Simulation summary

Task: estimate the ωB97M-V/SMD//B3LYP-D4 result for the aqueous cleavage of the Si-O bond of Si(OH)2-O in the ring Si(OH)2O(SiH2O)3 (a cluster model of SiO2) by HF (3 further explicit waters, etchant at 1 mol/L, associative path) (remark: this method missed its lab check).
Answer: electronic energy of the first transition state relative to the separated reactants (Si-F forms and 3 H transfers) -8.7 kJ/mol, electronic energy of the first intermediate relative to the separated reactants (adduct) -51.4 kJ/mol, electronic energy of the second transition state relative to the separated reactants (H transfer) -38.4 kJ/mol, electronic energy of the second intermediate relative to the separated reactants (adduct) -38.3 kJ/mol and electronic energy of the third transition state relative to the separated reactants (H transfer) -21.6 kJ/mol